[PBE+D3(BJ)] 1T-HfSe2, 2D sheet, 2 ML: energy of cleavage = 0.45 J/m²
[GGA-PBEsol] Ti2TaAl5 in P4/mmm, No. 123: density of states within about 0.4 eV of the Fermi energy = 0.519 states/eV per atom
[LDA] 3R-WS2 in R3m, No. 160, 2D sheet, 3 ML (remark: doubtful): CBM depth below vacuum = 4.17 eV
[PET-OMat-S (machine-learned potential)] CrS2 in I-42d, No. 122, (110)-oriented surface, 7.2 Å thick layer (remark: doubtful: the cells may differ in a second way, such as a distortion that only some of them made, so their differences needn't come from the stated change): surface energy σ = 0.00 J/m²
[GGA-PBE] NbSiC2 in P3m1, No. 156, (11-20)-oriented surface, 8.0 Å thick layer: ⟨dNN⟩ = 1.914 Å, slab thickness between the outermost nuclei = 6.667 Å, smallest interatomic separation = 1.811 Å
[MACE-MPA-0+D3(BJ) (machine-learned potential)] half-Heusler TiNiSi, (110)-oriented surface, 7.9 Å thick layer: surface energy σ = 2.68 J/m²
[GGA-PBEsol] Mg2CdZn2S5 in R3m, No. 160, (11-20)-oriented surface, 5.9 Å thick layer: valence band maximum below the vacuum level = 6.05 eV
[PBE+D3(BJ)] Li2ReCl6 in R-3, sheet, 2 layers: energy of cleavage = 0.22 J/m²
[SevenNet-0 (machine-learned potential)] Co3ZnSi5 in P3m1, No. 156 (remark: without LO-TO splitting): highest-frequency Γ mode without LO–TO splitting = 348 cm^-1
[r²SCAN] In3AlN4 in Pm, No. 6, gallium-for-aluminum substitution, substitution level 1/4: unit-cell edge length a = 5.566 Å, length of lattice vector b = 3.427 Å, lattice constant c = 5.982 Å, doped-site bond distance d_avg, averaged over the 4 nearest neighbours = 2.004 Å, volume change per atom = 0.571 %
[GGA-PBEsol] InGaAs2 in P3m1, No. 156, (11-20)-oriented surface, 4.1 Å thick layer: ⟨dNN⟩ = 2.449 Å, slab thickness between the outermost nuclei = 2.784 Å, smallest interatomic separation = 2.401 Å
[GGA-PBEsol] WTiIr2O8 in Immm, No. 71 (remark: without LO-TO splitting): highest-frequency Γ mode without LO–TO splitting = 745 cm^-1
[LDA] TaNbN2 in Imm2, No. 44, (100)-oriented surface, 8.7 Å thick layer (remark: doubtful: it includes the strain energy of another functional's geometry): surface energy σ = 3.95 J/m²
[GGA-PBEsol] Pb3SiC2, boron-for-carbon substitution (4-fold site) in a sheet, substitution level 1/8: density of states within about 0.4 eV of the Fermi energy = 0.300 states/eV per atom
[r²SCAN] GaP, (0001)-cut slab, ~13 Å thick, outermost Ga replaced by In: density of states within about 0.2 eV of the Fermi energy = 0.532 states/eV per atom
[GGA-PBE] LiB2C4 in Cmmm, No. 65, neutral antisite carbon on the boron sublattice, 28 atoms per supercell: density of states within about 0.4 eV of the Fermi energy = 0.152 states/eV per atom